## C₁₀H₈Cl₂AgI₂N₂ [P-1, triclinic]
rVV10 results
density of states within about 0.4 eV of the Fermi level: 0.113 states/eV per atom

## TaPtSe4 [P-3m1], P-3m1 order with 50% unlike pairs
rev-vdW-DF2 results
remark: doubtful: the cell's symmetry or starting geometry may have kept it from a lower structure
density of states within about 0.4 eV of the Fermi level: 0.471 states/eV per atom
energy relative to the P-3m1 order with 0% unlike pairs: 65.42 meV/atom

## AlPdLu [Pnma, orthorhombic]
r²SCAN results
density of states within about 0.4 eV of the Fermi level: 0.428 states/eV per atom

## Nb2WVS8 [Pmm2]
rVV10 results
density of states within about 0.4 eV of the Fermi level: 0.467 states/eV per atom
largest spin moment on one atom: 1.015 μB

## Nb₃Si₄C₇ [R3m, rhombohedral]
SOGGA results
density of states within about 0.4 eV of the Fermi level: 0.368 states/eV per atom

## Pt3Cu2Al [Cmmm]
vdW-DF-cx results
density of states within about 0.4 eV of the Fermi level: 0.367 states/eV per atom

## Hf₆NO [P3, trigonal]
r²SCAN results
density of states within about 0.4 eV of the Fermi level: 0.477 states/eV per atom
energy relative to the R-3 order: 1.846 meV/atom

## GaInNi₆N [I-4m2, tetragonal]
LAK results
density of states within about 0.4 eV of the Fermi level: 0.573 states/eV per atom

## TaMoSi2C4 [P3m1], P3m1 order with 20% unlike pairs
HSE06 results
density of states within about 0.4 eV of the Fermi level: 0.275 states/eV per atom

## MnRh2Cd4 [P4/mmm]
optB88-vdW results
density of states within about 0.4 eV of the Fermi level: 0.562 states/eV per atom
largest spin moment on one atom: 3.775 μB

## Hg₅SnSeTe₅ [Pm, monoclinic]
PBEsol results
density of states within about 0.4 eV of the Fermi level: 0.390 states/eV per atom

## CoTi₂ [Fd-3m, cubic]
LDA results
density of states within about 0.4 eV of the Fermi level: 1.308 states/eV per atom